DFT results

Within r²SCAN ΔSCF on r²SCAN+rVV10 geometries, a Hf atom (bonded to 4 Cl, and to 2 N of the surface) of intact adsorbed HfCl4 on amorphous Si3N4 with 4.3 NH2 and 4.3 NH per nm² (coverage 0.86 per nm²) (remark: not checked against measurements; one small patch, and a learned potential made the glass; the surface is metastable, as it has a lower form; less sure for a transition metal in a compound) is found to have an initial-state part of the Hf 4f7/2 shift (relative to Hf bonded to 4 Cl in gaseous HfCl4) of -1.75 eV.

Within r²SCAN ΔSCF on r²SCAN+rVV10 geometries, a Hf atom (bonded to 4 I, and to O of the surface) of intact adsorbed HfI4 on (OH + H)/Si(100)-(2×1) (one pair per dimer, all OH on one side of the row) (coverage = 0.85/nm2) (remark: not checked against measurements; less sure for a transition metal in a compound) is found to have an initial-state part of the Hf 4f7/2 shift (relative to Hf bonded to 4 I in gaseous HfI4) of -0.55 eV.

Within r²SCAN ΔSCF on r²SCAN+rVV10 geometries, a Hf atom (in Cl3HHfLaO2; bonded to O and 3 Cl, and to O of the surface) of the adsorbed product of the step La-O-H* + HfCl4 → La-O-HfCl3* + HCl (earlier: LaCp3 binds at O-H and loses Cp as CpH, then H2O replaces the grafted group's Cp with OH, releasing CpH (twice)) on (101) face of alpha-cristobalite SiO₂ carrying 4.9 hydroxyls per square nanometre as single silanols (coverage = 0.61/nm2) (remark: not checked against measurements; the product may have lower forms; less sure for a transition metal in a compound) is found to have an initial-state part of the Hf 4f7/2 shift (relative to Hf bonded to 4 Cl in gaseous HfCl4) of -1.23 eV.

Within r²SCAN ΔSCF on r²SCAN+rVV10 geometries, a Hf atom (in C6H16HfN2; bonded to 2 N, and to 3 O of the surface) of the adsorbed product of the step O-H* + O-Hf(NEtMe)3* → (O)2Hf(NEtMe)2* + HNEtMe (earlier: Hf(NEtMe)4 binds at O-H and loses NEtMe as HNEtMe) on hydroxylated hexagonal La2O3(0001), with 10.0 OH per nm² (coverage 0.83 per nm²) (remark: not checked against measurements; one of several forms of this termination; the surface is metastable, as it has a lower form; the product may have lower forms; less sure for a transition metal in a compound) is found to have an initial-state part of the Hf 4f7/2 shift (relative to Hf bonded to 4 N in gaseous Hf(NEtMe)4) of -1.01 eV.

A Hf atom (in C6H18HfN3; bonded to 3 N, and to O of the surface) of the adsorbed product of the step O-H* + Hf(NMe2)4 → O-Hf(NMe2)3* + HNMe2 on TiN(111) with a complete O monolayer at the would-be N positions and 1/3 ML of H bound to O (coverage = 1.08/nm2) was studied in r²SCAN ΔSCF on r²SCAN+rVV10 geometries (remark: not checked against measurements; an idealized termination; the product may have lower forms; less sure for a transition metal in a compound), where its initial-state part of the Hf 4f7/2 shift (relative to Hf bonded to 4 N in gaseous Hf(NMe2)4, after adding the adsorbate-free surface's work function) equals 0.72 eV.

Within r²SCAN ΔSCF on r²SCAN+rVV10 geometries, a Hf atom (in C11H24HfN3, which has no bond to the surface; bonded to 3 N and 5 C) of reacted HfCp(NMe2)3 (turned into C11H24HfN3 (with H from the slab, with no bond to the surface)) on Ru(0001), with a full layer of H in fcc hollows (coverage 0.99 per nm²) (remark: not checked against measurements; other products may be lower; less sure for a transition metal in a compound) is found to have an initial-state part of the Hf 4f7/2 shift (relative to Hf bonded to 3 N and 5 C in gaseous HfCp(NMe2)3, after adding the adsorbate-free surface's work function) of 2.92 eV.

A Hf atom (bonded to 3 N and 5 C) of intact adsorbed HfCp(NMe2)3 on pristine NiAl (110) facet (coverage = 1.08/nm2) was studied in r²SCAN ΔSCF on r²SCAN+rVV10 geometries (remark: not checked against measurements; less sure for a transition metal in a compound), where its initial-state part of the Hf 4f7/2 shift (relative to Hf bonded to 3 N and 5 C in gaseous HfCp(NMe2)3, after adding the adsorbate-free surface's work function) equals 2.25 eV.

Within r²SCAN ΔSCF on r²SCAN+rVV10 geometries, a surface Hf atom (bonded to 4 F and 4 O; 2.2 Å below the adsorbate-free surface's top heavy atom) beside reacted AlMe3 (split into CH3Al (on F) and C2H6 (with no bond to the surface)) on F-terminated m-HfO₂(1̄11) (18.3 F nm⁻²) (coverage = 0.76/nm2) (remark: its lab check passed, but had no case like this; the surface is metastable, as it has a lower form; other products may be lower; less sure for a transition metal in a compound) is found to have an initial-state part of the Hf 4f7/2 shift (relative to the substrate's own line) of 0.81 eV.

Within r²SCAN ΔSCF on r²SCAN+rVV10 geometries, a Hf atom (bonded to 4 Cl, and to Ge of the surface) of intact adsorbed HfCl4 on bare Ge(100), with buckled dimers (p(2×2)) (coverage 0.78 per nm²) (remark: not checked against measurements; less sure for a transition metal in a compound) is found to have an initial-state part of the Hf 4f7/2 shift (relative to Hf bonded to 4 Cl in gaseous HfCl4) of -0.46 eV.